DFT results

Formula & Symmetry & System & Method & Remark & Substitution energy E_sub [eV] \\
\hline
Ti3CN2 & P-3m1, trigonal & Hf(Ti) (next to 3 C and 3 N), 1-in-12 replacement & TPSS & doubtful: it includes the strain energy of another functional's geometry & 0.1 \\
Zn3Al5 & P2/m, monoclinic & Ga(Zn) (next to 8 Al and 4 Zn), 1-in-12 replacement & PET-OMat-S (machine-learned potential) & - & 0.1 \\
Ge7Si & P3m1, trigonal & Mn(Si), 1-in-4 replacement & PW91 & doubtful: it includes the strain energy of another functional's geometry & 1.4 \\
Sn3Ge4SeTe6 & Cm, monoclinic & Ga(Ge) (site 1 of 4), 1-in-12 replacement & PET-MAD-S 1.6 (machine-learned potential) & - & -0.4 \\
body-centered cubic tantalum & - & In(Ta), 1-in-32 replacement & PBE & doubtful & 0.5 \\
BaWO4 (barium tungstate) & C2/c, monoclinic & N(O), 1-in-16 replacement & r²SCAN & - & 5.2 \\
Ti2InN & P63/mmc & C substituting for N, 1 in 8 & MACE-MPA-0 (machine-learned potential) & - & 1.5 \\
C15 HfV2 & - & Ta(V), 1-in-16 replacement & r²SCAN & - & -0.3 \\
WMoSTe3 & P3m1 & P substituting for S, 1 in 4 & PET-OMat-S (machine-learned potential) & doubtful: it includes the strain energy of another functional's geometry & 1.1 \\
tetragonal rutile tin dioxide & - & Cl(O), 1-in-32 replacement & PBEsol & doubtful & 3.1 \\
Ga3AlSb2As2 & P-4m2 & Be substituting for Al, 1 in 4 & PBE+D3 & doubtful: it includes the strain energy of another functional's geometry & 0.6 \\
Si2C3 & I-4m2, tetragonal & F(C) (site 4 of 4), 1-in-30 replacement & SevenNet-0 (machine-learned potential) & - & -1.3 \\
3C-silicon carbide & F-43m, cubic & Bi(Si), 1-in-16 replacement & SevenNet-l3i5 (machine-learned potential) & - & 5.0 \\
Ga4TeSe3 & P3m1, trigonal & Sn(Ga) (site 2 of 4), 1-in-16 replacement & PET-OMat-S+D3(BJ) (machine-learned potential) & - & 0.9 \\
Ba3Zn3P2TeO14 & P321 & Bi substituting for P, 1 in 4 & PW91 & doubtful: it includes the strain energy of another functional's geometry & 7.9 \\
VSiC2 & P3m1, trigonal & B(Si) (site 2 of 2), 1-in-8 replacement & PET-MAD-S 1.6 (machine-learned potential) & - & 1.7 \\
CaCl2-type CaBr2 & Pnnm & Se substituting for Br, 1 in 16 & PBEsol & - & 2.6 \\
Zn3P2 (zinc phosphide) & Ia-3, cubic & Sn(P) (site 1 of 2), 1-in-16 replacement & PBEsol+D3 & doubtful: it includes the strain energy of another functional's geometry & 1.8 \\
PbGeSi14 & P-42m & In substituting for Si (site 5 of 5), 1 in 28 & PBE & - & 0.7 \\
HfNb2CN2 & P-3m1, trigonal & B(C), 1-in-4 replacement & SevenNet-l3i5 (machine-learned potential) & - & 0.1 \\
LiCl (lithium chloride) & P3m1, trigonal & Br(Cl), 1-in-18 replacement & PBE & - & 0.5 \\
BN (boron nitride) & P-6m2, hexagonal & Si(B) (site 1 of 2), 1-in-18 replacement & rev-vdW-DF2 & - & 3.5 \\
TaMoS4 & P-6m2 & Br substituting for S (next to 3 Mo), 1 in 16 & MACE-MPA-0 (machine-learned potential) & doubtful: it includes the strain energy of another functional's geometry & 1.1 \\
NbMoSe3Te & P3m1, trigonal & S(Se) (site 1 of 3), 1-in-12 replacement & r2SCAN+D3(BJ) & doubtful: the cells may differ in a second way, such as a distortion that only some of them made, so their differences needn't come from the stated change & -0.4 \\
Cu2CdSiSe4 & I-4 & Bi substituting for Cd, 1 in 4 & PBEsol & - & 2.2 \\
6H-zinc sulphide & P63mc, hexagonal & Cu(Zn) (site 2 of 3), 1-in-18 replacement & PBEsol & - & 1.7 \\
Pt3Zn3Al2 & Pm, monoclinic & Si(Al) (12-fold site), 1-in-8 replacement & PET-OMAD-S (machine-learned potential) & - & 0.9 \\
Mg3NH3 & Pm-3m, cubic & Li(Mg), 1-in-12 replacement & PBEsol & - & 2.0 \\
W2S3Se & Pmm2, orthorhombic & Re(W) (site 3 of 4), 1-in-8 replacement & PBE+D3(BJ) & - & 1.8 \\
LaSc2RuO6 & R3, rhombohedral & N(O) (3-fold site), 1-in-24 replacement & r²SCAN & doubtful: it includes the strain energy of another functional's geometry & 2.8 \\
SiGe2N4 & P1, triclinic & In(Ge) (site 6 of 8), 1-in-8 replacement & PBE & doubtful: it includes the strain energy of another functional's geometry & 3.0 \\
SrS2 (strontium disulfide) & I4/mcm, tetragonal & Br(S), 1-in-16 replacement & LDA & doubtful: it includes the strain energy of another functional's geometry & 0.1 \\